DFT results

Calculations on NbCoCu4 (F-43m) with DFT-LDA yield an E_f of 0.07 eV per atom.